Calculated properties

Sr2CaRuO6 (I4/m, No. 87), (001) biaxial strain, ε = -1.6% / HSE12s / cell volume per atom: 13.0 Å³ per atom
Mg5OSe4 (Immm, No. 71) / MS2 / cell volume per atom: 18.0 Å³ per atom
In3Al2N2Sb3 (R3m) / rMS-RPBEl / cell volume per atom: 24.8 Å³ per atom
Ta5CoRu5Pt (Imm2, No. 44) / DFT (r2SCAN) / cell volume per atom: 15.2 Å³ per atom